First-principles data

We ran r²SCAN on intermetallic KNi3Pb5 [#191] and found that its net magnetic moment μ is 0.00 μB/atom.

We ran r²SCAN+rVV10 on KLuZnPo3 [Cmcm] and found that its net magnetic moment μ is 0.00 μB/atom.

When CaMgNH [#156] is calculated with r²SCAN, the net magnetic moment μ is 0.00 μB/atom.

We ran r²SCAN on intermetallic CaRh [#62] (remark: the magnetic order is undecided) and found that its net magnetic moment μ is 0.14 μB/atom.

When VMn [Pm-3m] is calculated with r²SCAN, the net magnetic moment μ is 0.10 μB/atom.

When CsBa2LaO4 (cesium barium lanthanum oxide) [#65] is calculated with r²SCAN, the net magnetic moment μ is 0.00 μB/atom.

When intermetallic Y2TcRu2Al [#12] is calculated with PBEsol, the net magnetic moment μ is 0.00 μB/atom.

We ran r²SCAN on Mg5InGa [P4/mmm] and found that its net magnetic moment μ is 0.00 μB/atom.

When NaIrO3 [R-3c] is calculated with r²SCAN (remark: the magnetic order is undecided), the net magnetic moment μ is 0.00 μB/atom.

When Cs4BaI6 (cesium barium iodide) [#123] is calculated with r²SCAN+rVV10, the net magnetic moment μ is 0.00 μB/atom.

We ran PBE on KHfS2 [P63/mmc] and found that its net magnetic moment μ is 0.09 μB/atom.

When TlNbO3 (thallium metaniobate) [#15] is calculated with r²SCAN, the net magnetic moment μ is 0.00 μB/atom.